{"compound": "V2Au3N", "space_group": "P-3m1", "method": "r2SCAN", "largest atomic moment [μB]": 0.72, "magnetisation [T]": 0.00, "size of the spin polarisation at Fermi level [%]": 0.00, "lead of parallel spins over the best other order [meV per magnetic atom]": -11}
{"compound": "Sr2AlSn3", "space_group": "R3m, rhombohedral", "method": "r2SCAN", "volume [Å³/atom]": 32}
{"compound": "La5Co3NbO13", "space_group": "P21", "system": "temperature: 300", "method": "r2SCAN+U", "share of the heat-carrying phonons' scattering that is by four-phonon collisions at 300 K by the Boltzmann equation in r2SCAN+U [%]": 4.3, "free path beyond which half of the heat is carried at 300 K by the Boltzmann equation in r2SCAN+U [nm]": 26.8}
{"compound": "InTaS2", "space_group": "P-6m2, hexagonal", "method": "r2SCAN", "bulk modulus [GPa]": 57}